Calculated properties

Within LC-ωPBE-D3(BJ)/SMD//B3LYP-D4, the aqueous cleavage of the Si-O bond of Si(C(CH3)3)(OH)2-OSiH3 (a cluster model of a low-k film or a silane's monolayer) by H3PO4 (3 further explicit waters, etchant at 1 mol/L, associative path) (remark: this method missed its lab check; the change with temperature is unreliable) is found to have a log10(k_Eyring/s⁻¹) per bond at 80 °C with 1 mol/L etchant of -3.6 and a log10(k_Eyring/s⁻¹) per bond at 160 °C with 1 mol/L etchant of -2.6.

the Ti-O bond-breaking reaction in wet etching of Ti silicate by aqueous H3PO4 (cluster model Ti(OH)3-OSi(OH)3) (3 extra explicit H2O, [etchant] = 1 M, incoming ligand coordinates to the metal first) was studied in r²SCAN-D4/SMD//B3LYP-D4 (remark: this method missed its lab check; the change with temperature is unreliable; the metal has fewer neighbors than in many solids, so may react far more easily than its film; the metal may hold too few waters; ωB97M-V's barriers on metals are below measured ones; forms with a further bridge, which can be much lower, were left out), where its log10(k_Eyring/s⁻¹) per bond at 80 °C with 1 mol/L etchant equals 6.3 and its log10(k_Eyring/s⁻¹) per bond at 160 °C with 1 mol/L etchant equals 7.6.

Within ωB97M-V/C-PCM//B3LYP-D4, the aqueous cleavage of the Ta-O bond of TaO(OH)2-OTaO(OH)2 (a cluster model of Ta2O5) by F⁻ (1 further explicit water, etchant at 1 mol/L, a path on which the metal first binds the new group) (remark: this method missed its lab check; the change with temperature is unreliable; the metal has fewer neighbors than in many solids, so may react far more easily than its film; the metal may hold too few waters; with so few waters the barrier may be far off; ωB97M-V's barriers on metals are below measured ones; forms with a further bridge, which can be much lower, were left out) is found to have a log10(k_Eyring/s⁻¹) per bond at 80 °C with 1 mol/L etchant of 3.2.

the aqueous cleavage of the Ge-Ge bond of Ge(GeH3)3-GeH3 (a cluster model of germanium) by OH⁻ with N(CH3)4⁺ (3 further explicit waters, etchant at 1 mol/L, its parts already together, direct path with no adduct) was studied in ωB97M-V/C-PCM//B3LYP-D4 (remark: this method missed its lab check; the change with temperature is unreliable; ωB97M-V's barriers for Ge and SiGe are far above those from measured etch rates), where its common logarithm of the transition-state theory (TST) rate per bond per second with 1 molar pre-associated etchant at 80 °C equals -4.5.

the NH3-promoted aqueous-phase hydrolysis of the In-P linkage in the In(OH)2(H2O)-PH2 cluster representing InP (explicit solvation by 3 extra waters, 1 molar etchant, hydrolytic mechanism) was studied in PBE0-D3(BJ)/SMD//B3LYP-D4 (remark: this method missed its lab check; the change with temperature is unreliable; the metal has fewer neighbors than in many solids, so may react far more easily than its film; the metal may hold too few waters; ωB97M-V's barriers on metals are below measured ones), where its log10(k_Eyring/s⁻¹) per bond at 80 °C with 1 mol/L etchant equals -1.2.

Within ωB97M-V/C-PCM//B3LYP-D4, F⁻-induced Si–O bond scission in the SiO2 model cluster Si(OSiH3)(OH)2-OSiH3 in water (extra explicit waters: 6, etchant: 1 M, mechanism: associative) (remark: this method missed its lab check; the change with temperature is unreliable) is found to have a log10(k_Eyring/s⁻¹) per bond at 80 °C with 1 mol/L etchant of 3.2.

the aqueous cleavage of the Si-O bond of Si-OH at a corner of the cube Si8O12, whose other corners bear H (a cluster model of SiO2) by H3PO4 (extra explicit waters: 3, etchant: 1 M, mechanism: associative) was studied in LC-ωPBE-D3(BJ)/SMD//B3LYP-D4 (remark: this method missed its lab check; the change with temperature is unreliable; a structure keeps a stray imaginary mode; the vibrations don't confirm a saddle), where its log10(k_Eyring/s⁻¹) per bond at 80 °C with 1 mol/L etchant equals 0.2 and its log10(k_Eyring/s⁻¹) per bond at 160 °C with 1 mol/L etchant equals 0.3.

Within r²SCAN-D4/SMD//B3LYP-D4, the H3PO4-aided attack of water that breaks the Ge–Ge bond of the Ge cluster model GeH(GeH3)2-GeH3 in the aqueous phase (extra explicit H2O: 3, etchant: 1 mol/L, pathway: direct, no adduct) (remark: this method missed its lab check; the change with temperature is unreliable; rough, as its top isn't a saddle; ωB97M-V's barriers for Ge and SiGe are far above those from measured etch rates) is found to have a log10(k_Eyring/s⁻¹) per bond at 80 °C with 1 mol/L etchant of -16.1 and a log10(k_Eyring/s⁻¹) per bond at 160 °C with 1 mol/L etchant of -12.4.

Si–O bond cleavage in SiH(CH3)2-OSiH3 (silylated oxide or low-k film cluster model) by OH⁻ in aqueous solution (extra explicit waters: 3, etchant: 1 M, mechanism: associative) was studied in LC-ωPBE-D3(BJ)/SMD//B3LYP-D4 (remark: this method missed its lab check; the change with temperature is unreliable), where its log10(k_Eyring/s⁻¹) per bond at 80 °C with 1 mol/L etchant equals 2.0.

the aqueous oxidation of the Si-Si bond of SiH(OH)-Si on an edge of a ten-atom cage cut from silicon and capped with H, as on a (100) face (a cluster model of silicon) by H2O2 with F⁻ (3 further explicit waters, etchant at 1 mol/L, its parts already together, multistep oxidation) was studied in PBE0-D3(BJ)/SMD//B3LYP-D4 (remark: this method missed its lab check; the change with temperature is unreliable), where its common logarithm of the transition-state theory (TST) rate per bond per second with 1 molar pre-associated etchant at 80 °C equals 2.1.

Within PBE0-D3(BJ)/SMD//B3LYP-D4, the wet-etch step in which HBr in water breaks the Cd-Se bond of the CdSe cluster model Cd(OH)(H2O)2-SeH (microsolvated by 3 additional H2O, c(preassociated etchant) = 1 mol/L, entering ligand first adds to the metal center) (remark: this method missed its lab check; the change with temperature is unreliable; the metal has fewer neighbors than in many solids, so may react far more easily than its film; the metal may hold too few waters; ωB97M-V's barriers on metals are below measured ones) is found to have a common logarithm of the transition-state theory (TST) rate per bond per second with 1 molar pre-associated etchant at 80 °C of 4.0.

Within LC-ωPBE-D3(BJ)/SMD//B3LYP-D4, Ge-O bond breaking by acid hydrolysis (H3O⁺, aqueous) in the Ge(OGeH3)(OH)2-OGeH3 cluster model of GeO2 (extra explicit waters: 3, etchant: 1 M, mechanism: associative) (remark: this method missed its lab check; the change with temperature is unreliable; probably too high, as the hydronium must stay beside the bond) is found to have a log10(k_Eyring/s⁻¹) per bond at 80 °C with 1 mol/L etchant of 3.3 and a log10(k_Eyring/s⁻¹) per bond at 160 °C with 1 mol/L etchant of 3.0.

the aqueous-phase oxidation of Ge(OH)F2-SiH3 (a cluster representing SiGe) at the Ge-Si bond by the HO2⁻ ion (microsolvated by 3 additional H2O, c(etchant) = 1 mol/L, oxidation in multiple steps) was studied in r²SCAN-D4/SMD//B3LYP-D4 (remark: this method missed its lab check; the change with temperature is unreliable; ωB97M-V's barriers for Ge and SiGe are far above those from measured etch rates), where its log10(k_Eyring/s⁻¹) per bond at 80 °C with 1 mol/L etchant equals 7.3.

Si-N bond breaking by H2PO4⁻ (aqueous, SiO_xN_y cluster model Si(OSiH3)2(NH2)-NHSiH3) (extra explicit waters: 3, etchant: 1 M, mechanism: associative) was studied in r²SCAN-D4/SMD//B3LYP-D4 (remark: this method missed its lab check; the change with temperature is unreliable; probably overstates the barrier, as another protonated group would leave first; ωB97M-V's Si-N barriers are far below those from measured etch rates), where its log10(k_Eyring/s⁻¹) per bond at 80 °C with 1 mol/L etchant equals 6.0 and its log10(k_Eyring/s⁻¹) per bond at 160 °C with 1 mol/L etchant equals 5.3.

the wet-etch step in which H3PO4 in water breaks the Si-O bond of the SiO2 cluster model Si(OH)3-OSi(OH)3 (extra explicit waters: 6, etchant: 1 M, mechanism: associative) was studied in ωB97M-V/C-PCM//B3LYP-D4 (remark: this method missed its lab check; the change with temperature is unreliable), where its log10(k_Eyring/s⁻¹) per bond at 80 °C with 1 mol/L etchant equals 0.1 and its log10(k_Eyring/s⁻¹) per bond at 160 °C with 1 mol/L etchant equals 0.1.

the aqueous cleavage of the Si-H bond of Si(OH)-H on an edge of a ten-atom cage cut from silicon and capped with H, as on a (100) face (a cluster model of silicon) by NH2O⁻ (3 further explicit waters, etchant at 1 mol/L, associative path) was studied in PBE0-D3(BJ)/SMD//B3LYP-D4 (remark: this method missed its lab check; the change with temperature is unreliable), where its log10(k_Eyring/s⁻¹) per bond at 80 °C with 1 mol/L etchant equals 4.6.

Within LC-ωPBE-D3(BJ)/SMD//B3LYP-D4, F⁻-induced Si–O bond scission in the SiO2 model cluster SiF3-OSiH3 in water (extra explicit waters: 2, etchant: 1 M, mechanism: associative) (remark: this method missed its lab check; the change with temperature is unreliable) is found to have a log10(k_Eyring/s⁻¹) per bond at 80 °C with 1 mol/L etchant of 5.9.

Within DLPNO-CCSD(T)/CBS//B3LYP-D4 plus ωB97M-V/SMD solvation, the aqueous cleavage of the B-O bond of B(OH)2-OSi(OH)3 (a cluster model of borosilicate glass) by HF2⁻ (2 further explicit waters, etchant at 1 mol/L, associative path) (remark: this method missed its lab check; the change with temperature is unreliable) is found to have a log10(k_Eyring/s⁻¹) per bond at 80 °C with 1 mol/L etchant of 3.0.

Within PBE0-D3(BJ)/SMD//B3LYP-D4, H2O2-induced Si–Ge bond oxidation with F⁻ participation in aqueous medium for a cluster mimicking SiGe (Si(GeH3)2(OH)-GeH3) (stepwise oxidation mechanism, with 3 additional explicit waters, etchant as a preformed complex at 1 M) (remark: this method missed its lab check; the change with temperature is unreliable; ωB97M-V's barriers for Ge and SiGe are far above those from measured etch rates) is found to have a common logarithm of the transition-state theory (TST) rate per bond per second with 1 molar pre-associated etchant at 80 °C of 1.0.

Within r²SCAN-D4/SMD//B3LYP-D4, hydrolytic Si–O bond scission by water alone in aqueous Si(OH)3-OTi(OH)3 (a molecular model of titanium silicate) (associative mechanism, in pure water, 3 extra water molecules treated explicitly) (remark: this method missed its lab check; the metal has fewer neighbors than in many solids, so may react far more easily than its film; the metal may hold too few waters; forms with a further bridge, which can be much lower, were left out) is found to have a common logarithm of the transition-state theory (TST) rate per bond per second in pure water at 25 °C of 1.3.

the aqueous-phase H2O2 oxidation of the Si(SiH3)2(OH)-SiH3 cluster model of Si at its Si-Si bond (microsolvated by 4 additional H2O, c(etchant) = 1 mol/L, oxidation in multiple steps) was studied in ωB97M-V/C-PCM//B3LYP-D4 (remark: this method missed its lab check; the change with temperature is unreliable), where its log10(k_Eyring/s⁻¹) per bond at 80 °C with 1 mol/L etchant equals -3.1.

the breaking of the Ge-O bond in a cluster model of SiGe oxide, Ge(OH)F2-OSiH3, on reaction with H3PO4 in the aqueous phase (extra explicit waters: 3, etchant: 1 M, mechanism: associative) was studied in LC-ωPBE-D3(BJ)/SMD//B3LYP-D4 (remark: this method missed its lab check; the change with temperature is unreliable), where its log10(k_Eyring/s⁻¹) per bond at 80 °C with 1 mol/L etchant equals 7.2 and its log10(k_Eyring/s⁻¹) per bond at 160 °C with 1 mol/L etchant equals 6.9.

the aqueous oxidation of the Si-Si bond of SiH2F-SiH3 (a cluster model of silicon) by H2O2 with F⁻ (3 further explicit waters, etchant at 1 mol/L, its parts already together, multistep oxidation) was studied in DLPNO-CCSD(T)/CBS//B3LYP-D4 plus ωB97M-V/SMD solvation (remark: this method missed its lab check; the change with temperature is unreliable), where its common logarithm of the transition-state theory (TST) rate per bond per second with 1 molar pre-associated etchant at 80 °C equals 5.0.

Within PBE0-D3(BJ)/SMD//B3LYP-D4, HF etching of the Sn-O bond of the Sn(OH)3-OZn(OH)(H2O)2 cluster (model of an In, Ga, Zn or Sn oxide, e.g. IGZO or ITO) in water (3 extra explicit H2O, [etchant] = 1 M, incoming ligand coordinates to the metal first) (remark: this method missed its lab check; the change with temperature is unreliable; the metal has fewer neighbors than in many solids, so may react far more easily than its film; the metal may hold too few waters; ωB97M-V's barriers on metals are below measured ones; forms with a further bridge, which can be much lower, were left out) is found to have a log10(k_Eyring/s⁻¹) per bond at 80 °C with 1 mol/L etchant of 4.2.